Simulation summary

We ran r2SCAN+D3(BJ)-ATM on C$_{12}$H$_{12}$N$_{2}$Te$_{2}$ (P$\bar{1}$, #2) (at 3 GPa) and found that its calculated band gap is 1.35 eV.